{"compound": "La5YO9", "space_group": "No. 157", "system": "Sr(La) (7-fold site), 1 of 10 replaced", "method": "DFT-PBEsol", "remark": "doubtful: the moment doesn't fit the electron count, so bands are partly filled on this k-mesh", "net spin moment of the cell [μB]": 0.750, "largest spin moment on one atom [μB]": 0.072}
{"compound": "ordered SnS1.6Se0.4", "space_group": "No. 164", "system": "As(S) (site 3 of 4), 1 of 24 replaced", "method": "r2SCAN+D3(BJ)", "net spin moment of the cell [μB]": 1, "largest spin moment on one atom [μB]": 0.392}